Calculated properties

Compound & Space group & Theory & Cell length a [Å] & b lattice parameter [Å] & c lattice constant [Å] \\
\hline
W2S3Se & Pmn21 & PBE+D3(BJ) & 3.184 & 12.35 & 5.509 \\